crystal; symmetry; case; theory; remark; Ca 2p binding energy minus that of calcium substituting for zirconium in charge state -2 [eV]
monoclinic ZrO2; P21/c; Ca on Zr's site next to Ta on Zr's site, charge -1, atom: Ca with 7 O at 2.22 to 2.40 Å, part of the defect; HSE06 ΔSCF on r2SCAN geometries; such values missed their lab check, which had only other elements; 0.28